When a neutral N vacancy (site 1 of 2) in Sc5N4 [R-3m] (36-atom cell) is calculated with r2SCAN+D3(BJ), the density of states within about 0.4 eV of the Fermi energy is 0.367 states/eV per atom.
We ran DFT (r2SCAN) on a neutral calcium-on-palladium antisite defect in monoclinic Au8Pd4Ca [C2/m] (26 atoms per supercell) and found that its density of states within about 0.4 eV of the Fermi energy is 0.348 states/eV per atom.
We ran r2SCAN+SOC on a neutral silicon-on-titanium antisite defect (next to 8 Si and 4 Ti) in monoclinic V2Ti3ZrSi6 [Pm] (24 atoms per supercell) and found that its density of states within about 0.4 eV of the Fermi energy is 0.611 states/eV per atom.
We ran hybrid DFT (HSE06) on barium on the strontium site in tetragonal Mg4SrGe3 [P4/mmm] (1/4 substitution) and found that its density of states within about 0.4 eV of the Fermi energy is 0.110 states/eV per atom.
When triclinic Ni5AlPt8Hf2 [P1] (dopants on mutually distant sites) is calculated with DFT-PBEsol, the density of states within about 0.4 eV of the Fermi energy is 1.005 states/eV per atom, the spin polarization near the Fermi level is -9.14 % and the highest spin magnetic moment among all atomic sites is 0.277 μB.
When Au substituting for Cu (next to 3 Co and 9 Cu) in CoCu [R-3m] (25% Au) is calculated with DFT (r2SCAN), the density of states within about 0.4 eV of the Fermi energy is 0.597 states/eV per atom, the spin polarization near the Fermi level is -55.06 %, the net spin magnetisation per cell is 7.416 μB and the highest spin magnetic moment among all atomic sites is 1.993 μB.
We ran DFT (r2SCAN) on In substituting for Ge (next to 2 Ir and 2 Ni) in La2Ni3IrGe4 [Cmm2] (1 in 12) and found that its density of states within about 0.4 eV of the Fermi energy is 0.651 states/eV per atom.
We ran MS-B86bl on rhombohedral Ti5Hf2N7 [R-3m] and found that its density of states within about 0.4 eV of the Fermi energy is 0.387 states/eV per atom.
When orthorhombic BiCu2AgSe4 [Fmm2] is calculated with r2SCAN+D3(BJ)-ATM, the density of states within about 0.4 eV of the Fermi energy is 0.561 states/eV per atom.
When tantalum on the scandium site (site 3 of 3) in rhombohedral Ti3Sc5N8 [R-3m] (1/10 substitution) is calculated with DFT (r2SCAN), the density of states within about 0.4 eV of the Fermi energy is 0.286 states/eV per atom.
We ran DFT (r2SCAN) on a neutral nitrogen interstitial defect in tetragonal Rh9Nb2Sc [P4/mmm] (48 atoms per supercell) and found that its density of states within about 0.4 eV of the Fermi energy is 0.646 states/eV per atom.
When arsenic on the selenium site (next to 3 W) in orthorhombic ReW3Se4Te4 [Imm2] (As doping level: 25%) is calculated with optB88-vdW, the density of states within about 0.4 eV of the Fermi energy is 0.419 states/eV per atom.
When cadmium on the indium site (site 1 of 2) in tetragonal In3AuMg12 [P4/mmm] (1/6 substitution) is calculated with TM (remark: doubtful), the density of states within about 0.4 eV of the Fermi energy is 0.432 states/eV per atom.
When cadmium on the aluminum site in rhombohedral AlAg4Mg3 [R-3m] (1/4 substitution) is calculated with r2SCAN+rVV10, the density of states within about 0.4 eV of the Fermi energy is 0.256 states/eV per atom.
When thallium on the indium site (site 2 of 2) in hexagonal InZr3 [P63/mmc] (1/8 substitution) is calculated with DFT (r2SCAN), the density of states within about 0.4 eV of the Fermi energy is 0.890 states/eV per atom.
When rhombohedral Zr2Hf4C5 [R-3m] is calculated with DFT-PBEsol, the density of states within about 0.4 eV of the Fermi energy is 0.370 states/eV per atom.
When a neutral hydrogen interstitial defect in trigonal Ga2MnV3C2 [P3m1] (32 atoms per supercell) is calculated with DFT-PBEsol, the density of states within about 0.4 eV of the Fermi energy is 0.620 states/eV per atom, the spin polarization near the Fermi level is 5.77 % and the highest spin magnetic moment among all atomic sites is 1.522 μB.
We ran DFT (r2SCAN) on lead on the indium site in orthorhombic In4NiPd [Fmmm] (1/16 substitution) and found that its density of states within about 0.4 eV of the Fermi energy is 0.445 states/eV per atom.
When a neutral nickel-on-aluminum antisite defect (next to 6 Al, 6 Co and 2 Ni) in monoclinic Al7Ni2Co5 [C2/m] (28 atoms per supercell) is calculated with DFT (r2SCAN), the density of states within about 0.4 eV of the Fermi energy is 0.384 states/eV per atom, the spin polarization near the Fermi level is 18.06 %, the net spin magnetisation per cell is 7.811 μB and the highest spin magnetic moment among all atomic sites is 0.974 μB.
We ran DFT (r2SCAN) on Hf2Ta3Si4 [P21/c] and found that its density of states within about 0.4 eV of the Fermi energy is 0.319 states/eV per atom.
We ran r2SCAN+D3(BJ)-ATM on orthorhombic ZnHf5 [Cmmm] and found that its density of states within about 0.4 eV of the Fermi energy is 0.939 states/eV per atom.
When Cu substituting for Ni (site 2 of 2) in FeCoNiB3 [Cm] (1 in 6) is calculated with DFT (r2SCAN) (remark: doubtful), the density of states within about 0.4 eV of the Fermi energy is 0.365 states/eV per atom.
We ran vdW-DF-cx on hexagonal Ni3N [P6322] and found that its density of states within about 0.4 eV of the Fermi energy is 0.735 states/eV per atom.
When monoclinic AuAgTa16 [C2/m] is calculated with HISS, the density of states within about 0.4 eV of the Fermi energy is 0.624 states/eV per atom.
We ran DFT (r2SCAN) on a neutral molybdenum-on-tantalum antisite defect (next to 10 Mo and 4 Ta) in tetragonal Mo5Ta3 [I4mm] (32 atoms per supercell) and found that its density of states within about 0.4 eV of the Fermi energy is 0.491 states/eV per atom.
When monoclinic Bi4P4Te3S [Pm] is calculated with DFT (r2SCAN), the density of states within about 0.4 eV of the Fermi energy is 0.145 states/eV per atom.
When tetragonal Hg2Nb3 [I4/mmm] is calculated with BEEF-vdW, the density of states within about 0.4 eV of the Fermi energy is 0.743 states/eV per atom.
We ran r2SCAN+D3(BJ) on selenium on the tellurium site (site 3 of 8) in trigonal PtZr2HfTe8 [P3m1] (1/32 substitution) and found that its density of states within about 0.4 eV of the Fermi energy is 0.230 states/eV per atom.
When arsenic on the ruthenium site (site 2 of 2) in 9R-RuBaO3 [R-3m] (1/6 substitution) is calculated with DFT (r2SCAN), the density of states within about 0.4 eV of the Fermi energy is 0.526 states/eV per atom.
When palladium on the gold site (5-fold site) in orthorhombic BiGa4Au3Sr2 [C222] (1/9 substitution) is calculated with DFT (r2SCAN), the density of states within about 0.4 eV of the Fermi energy is 0.373 states/eV per atom.
When rhombohedral In3Te4 [R-3m] is calculated with DFT (LDA), the density of states within about 0.4 eV of the Fermi energy is 0.283 states/eV per atom.
We ran DFT (r2SCAN) on a neutral nitrogen-on-carbon antisite defect in tetragonal Y4CNO2 [I4/mmm] (32 atoms per supercell) and found that its density of states within about 0.4 eV of the Fermi energy is 0.208 states/eV per atom.